DFT results

According to hybrid DFT (HSE06), an O vacancy near the interface of orthorhombic HfO<sub>2</sub>(100) on amorphous SiO<sub>2</sub> (interface 1, 0.7 Å deep in orthorhombic HfO<sub>2</sub>, Hf coordination 2) (remark: one site in one model) has a net spin magnetic moment in charge state +2 of 0.00 μB and a shortest Hf-Hf distance across the vacancy in charge state +2 of 3.92 Å.

According to hybrid DFT (HSE06), interstitial C near the interface of SiO2 on the polar faces of 4H-SiC (model 3) (1.5 Å into the 4H-SiC from interface 1, the Si face, (0001), of 4H-SiC against SiO2, bonded to 2 C + 1 Si at charge +2, bonded to 1 C + 3 Si at charge -2) (remark: one site in one model; its depth differs with its charge) has a net spin magnetic moment in charge state -2 of 0.00 μB, a shortest bond length of the C atom, to C, charge state -2 of 1.558 Å and an intrinsic atomic orbital (IAO) partial charge of C in charge state -2 of -0.92 e.